DFT results

Crystal, Symmetry, Method, Remark, Energy relative to the Amm2 order [meV/atom]
ordered Hf₀.₂₅Zr₀.₇₅O₂, C2/c, rSCAN, doubtful: it includes the strain energy of another functional's geometry, -0.190